Formula	Symmetry	Case	Functional	Remark	Result
Ag2Ti4O9 (silver titanium oxide)	C2/m, No. 12	point defect Al_Ti, 4i Wyckoff site with reduced coordinates (0.3, 0, 0.61)	r²SCAN with HSE06 band edges	further charges may be stable	(0/-1) charge transition level above the VBM 0.78 eV; (0/-1) charge transition level below the CBM 2.39 eV
4H-SiC	-	V_Si–F_i	HSE06	v_Si–F_i(+1) can rearrange into a lower defect; v_Si–F_i can rearrange into a lower defect; v_Si can rearrange into a lower defect	binding energy (p-type limit, EF = Ev, positive = bound) 3.63 eV
Y-Ir-Al compound Y10IrAl3	P63/mmc, No. 194	(10-11) surface, Y termination above 2 Al	r2SCAN	-	workfunction 3.26 eV
Co-Ir compound Co2Ir	Cm, No. 8	(20-1) surface, 3 Co termination above CoIr2 and, on the other side, CoIr2 termination above 3 Co	r2SCAN	-	surface energy averaged over both terminations 2.22 J/m^2; average tensile surface stress (τ11 + τ22)/2 2.5 N/m